perovskite F3KNi by LDA+U → largest single-site spin moment (m_max) 1.722 Bohr magnetons [experiment: ordered moment = 1.9 μB (perovskite, for Ni, neutron diffraction)]
monoclinic Co2Fe3Pt in P2/m, Ni on the Co site (Ni_{Co}) (14-fold site), Ni doping level: 25% by LDA → N(E) within ~0.4 eV of EF 1.027 states/eV per atom, spin polarization near EF -34.81 %, net spin magnetisation per cell 21.91 Bohr magnetons, largest single-site spin moment (m_max) 2.714 Bohr magnetons
SnBiSbTe4 in R3m by LDA → atomic volume 32.0 A^3/atom
trigonal GeSi5 in P3m1, (11-20) surface, 3.9 Å layer with hydrogen surface passivation by optB88-vdW → calculated lowest direct band-gap energy E_dir 2.220 eV
tetragonal LiN2P in I-42d, (110) surface, 8.1 Å slab by HSE06@PBE → CBM depth below vacuum 2.66 eV
rhombohedral CMgSSn in R3m, (11-20) surface, 5.7 Å slab by r2SCAN → CBM depth below vacuum 3.30 eV
wurtzite AlN in P63mc by PBEsol → a 3.114 Å, cell length c 4.983 Å [experiment: a = 3.112, c = 4.98 Å]
rhombohedral La2MgO6Ti in R-3, (11-20) surface, 11.1 Å slab by PBEsol → ionization potential 6.06 eV
antiperovskite OPbSr3, neutral O-site vacancy (V_{O}), simulation box of 40 atoms by PBE0 → calculated maximum gap around the Fermi energy 0.816 eV, calculated HOMO-LUMO gap 0.816 eV
triclinic Co4NiSi10 in P-1, neutral Si-site vacancy (V_{Si}) (site 5 of 5), 30-atom supercell, elemental reference states by PBE → E_form 2.18 eV
chalcopyrite MgN2Si, (110) surface, 6.5 Å slab by r2SCAN → calculated bandgap 2.77 eV [experiment: bulk MgN2Si (Pna21): band gap = 5.6 eV (X-ray emission and absorption)]
YSc3AlN5 in Cm, Mg substituting for Sc (site 3 of 3), 1 in 9 by r2SCAN → substitutional energy 3.56 eV
orthorhombic GaIn2P3 in Imm2, neutral In-on-Ga antisite (In_{Ga}), 30-atom supercell, elemental reference states by r2SCAN → E_form 0.29 eV
monoclinic HfPtSSe3 in Cm, free-standing 2D crystal, N = 4 layers by LDA (remark: doubtful: the gap is so narrow that the bands may be inverted) → directional harmonic mean hole mass ⟨1/mh*⟩⁻¹ 0.413 m₀
PbS2 in I4/mcm, neutral S vacancy, 24-atom cell by HSE06 → calculated maximum gap around the Fermi energy 0.584 eV, calculated HOMO-LUMO gap 0.584 eV
CSnZr2 MAX phase in P63/mmc by r2SCAN → a 3.378 Å, cell length c 14.64 Å [experiment: a = 3.36, c = 14.6 Å]
orthorhombic FeSb2 in Pnnm, (001) surface, 4.7 Å slab by PBE (remark: doubtful: it includes the strain energy of another functional's geometry) → surface energy γ 1.17 J/m^2
Mg2AsCl in R3m, (11-20) surface, 4.4 Å film by PBEsol → surface energy γ 0.33 J/m^2
Hf2Ta2NbC5 in Cm, neutral Hf-on-Ta antisite (site 1 of 2), 30-atom cell by PBE (remark: doubtful: it relaxed to a cell whose proportions differ from the given one's by over 8%) → N(E) within ~0.4 eV of EF 0.272 states/eV per atom
FeTi, (110)-cut slab, ~8 Å thick by r2SCAN → N(E) within ~0.2 eV of EF 0.777 states/eV per atom
trigonal CGeSi2 in P3m1, (11-20) surface, 8.6 Å slab by PBEsol → electron work function 4.51 eV
SiGeN2O in P21, (100) surface, 19.1 Å film by SevenNet-l3i5 (machine-learned potential) → surface energy γ 1.66 J/m^2
tetragonal NiRuTa4 in I422 by MACE-MPA-0 (machine-learned potential) → B0 230 GPa
monoclinic C4Hf2NbTa in P2/m, neutral Ta-on-Nb antisite (Ta_{Nb}), 32-atom supercell, elemental reference states by SCAN (remark: doubtful: it includes the strain energy of another functional's geometry) → E_form -0.04 eV
monoclinic CoPt in C2/m by PBEsol → a 8.777 Å, b 2.665 Å, cell length c 4.514 Å, crystallographic density Dx 16.33 g/cm3, avg. NN distance rNN 2.553 Å, conventional-cell β 101.8 deg [experiment: CoPt (phase not stated): density = 15.7 g/cm³ (X-ray density)]
Zn6P3I2Cl, sheet by PET-OMat-S+D3(BJ) (machine-learned potential) → formation energy per atom -0.33 eV per atom
h-MgO in P63/mmc, (11-20) surface, 3.5 Å slab by HSE06@PBE → CBM depth below vacuum 2.26 eV [experiment: MgO (Fm-3m): electron affinity = 1 eV]
TaW2MoS8 in Pmm2, Nb substituting for W (site 1 of 2), 12.5% Nb by r2SCAN+D3(BJ) → a 3.225 Å, b 12.21 Å, cell length c 5.587 Å, average nearest-neighbor distance at the 6-coordinate dopant site 2.454 Å, per-atom volume change ΔV/V0 0.419 %
IrCoGeSi in P21 by PBE → formation energy per atom -0.36 eV per atom
monoclinic Cl4FeMn in C2/m by rVV10 → average layer-to-layer distance 5.779 Å
trigonal Ga2SeTe in P-3m1, free-standing 2D crystal, N = 3 layers by PBE+D3(BJ) → cleavage energy 0.34 J/m^2
monoclinic Al3IrRh2 in C2/m, Cd on the Al site (Cd_{Al}) (next to 2 Ir and 6 Rh), site fraction 1/12 by TPSS (remark: doubtful: it includes the strain energy of another functional's geometry) → substitutional energy 2.13 eV